Calculations on oxygen ingress at the (100) face of copper (1.7 O atoms/nm², from its most stable site on the surface to that up to 2.15 Å deep) with r2SCAN+rVV10 + harmonic transition-state theory on rescaled rev-vdW-DF2 geometries and vibrations yield a log10 of the rate coefficient in 1/s at 200 °C of -15.3, a log10 of the rate coefficient in 1/s at 300 °C of -10.4 and a log10 of the rate coefficient in 1/s at 400 °C of -7.0.
Calculations on inward migration of oxygen at the Al/Sc-terminated (111) surface of Al3Sc (1.1 O atoms/nm², from its most stable site up to 2.15 Å deep to that 2.15 to 4.3 Å deep) with BEEF-vdW + harmonic transition-state theory on rescaled rev-vdW-DF2 geometries and vibrations (remark: not checked against measurements) yield a log10 of the rate coefficient in 1/s at 200 °C of 8.4, a log10 of the rate coefficient in 1/s at 300 °C of 9.2 and a log10 of the rate coefficient in 1/s at 400 °C of 9.7.
Calculations on the reaction Si-O + H2O → Si-OH + H-O of one molecule with one Si-O bond in densified vitreous SiO2 (at one 1.64 Å bond picked for a low product, with the attacked Si bonded to 4 O, and the leaving O to 2 Si at an angle of 123° to the bond) with transition-state theory on r2SCAN+rVV10 (remark: not checked against measurements; the glass is a bond-switching model; may be several orders of magnitude too high; no tunnelling or back reaction) yield a decadic logarithm of the rate coefficient in s⁻¹ for a molecule in the site neighbouring the bond at 25 °C of -0.7 and a log10 of the number of reactions per bond per second at 25 °C when equilibrated with the gas at 1 bar of -9.5.
Calculations on the reaction Si-C + NH3 → Si-NH2 + H-C of one molecule with one Si-C bond in amorphous SiOCN containing 11 atomic percent hydrogen (modeled as Si40O40N18C10H14) (at one 1.84 Å bond picked as typical, with the attacked Si bonded to 1 O and 3 C, and the leaving C to 2 H and 2 Si at angles of 105°, 109° and 114° to the bond) with transition-state theory on r2SCAN+rVV10 (remark: not checked against measurements; the glass is a bond-switching model; other bonds change too; may be several orders of magnitude too high; includes the molecule's move from another atom, where it may react more easily; no tunnelling or back reaction) yield a decadic logarithm of the rate coefficient in s⁻¹ for a molecule in the site neighbouring the bond at 25 °C of -37.8.
Calculations on the reaction B-O + NH3 → B-NH2 + H-O of one molecule with one B-O bond in borophosphosilicate glass with three B and two P to 14 Si (modelled as Si28B6P4O75) (at one 1.35 Å bond picked as typical, with the attacked B bonded to 3 O, and the leaving O to 1 B and 1 Si at an angle of 149° to the bond) with transition-state theory on r2SCAN+rVV10 (remark: not checked against measurements; the glass is a bond-switching model; other bonds change too; may be several orders of magnitude too high; includes the molecule's move from another atom, where it may react more easily; no tunnelling or back reaction) yield a decadic logarithm of the rate coefficient in s⁻¹ for a molecule in the site neighbouring the bond at 25 °C of -14.0.
Calculations on the reaction Si-C + H2O → Si-OH + H-C of one molecule with one Si-C bond in amorphous hydrogenated silicon carbonitride (a-SiCN:H) containing 21 at.% hydrogen (Si46N32C26H28 model) (at one 1.92 Å bond picked for a low transition state, with the attacked Si bonded to 1 H, 1 N and 2 C, and the leaving C to 1 H and 3 Si at angles of 97°, 112° and 133° to the bond) with transition-state theory on r2SCAN+rVV10 (remark: not checked against measurements; the glass is a bond-switching model; other bonds change too; this glass's gap and easiest reactions may be those of defects; may be several orders of magnitude too high; no tunnelling or back reaction) yield a decadic logarithm of the rate coefficient in s⁻¹ for a molecule in the site neighbouring the bond at 25 °C of 0.9 and a log10 of the number of reactions per bond per second at 25 °C when equilibrated with the gas at 1 bar of 0.7.
Calculations on the gas-phase reaction Al(N(CH3)2)2(dmap) → Al(CH3N(CH3)CH2CH(CH2)O)(N(CH3)2) + HN(CH3)2 (dmap: 1-dimethylamino-2-propoxide) with transition-state theory on ωB97M(2)//PBE0-D3(BJ) with Lindemann falloff (remark: the same calculation in ωB97M-V missed its lab check on main-group rates) yield a log10 of the first-order rate constant in s⁻¹ at 300 °C under 100 Pa of N2 of -7.6.
Calculations on the gas-phase reaction CH3CH2NHCH3 → CH3NH2 + C2H4 with transition-state theory on CCSD(T)//PBE0-D3(BJ) with Lindemann falloff (remark: the same calculation in ωB97M-V missed its lab check on main-group rates) yield a log10 of the first-order rate constant in s⁻¹ at 300 °C under 100 Pa of N2 of -12.3.